- triclinic Cd2F13LiTe2 (P1): r2SCAN+D4 calculated direct gap E_g^dir 5.29 eV
- tetragonal SSiTh (I4/mmm): r2SCAN V/N 21.9 Å3/atom